Calculated properties

Task: estimate the PBEsol+D3(BJ) result for GeSiO4 (space group I4_1md).
Answer: computed smallest direct gap 2.810 eV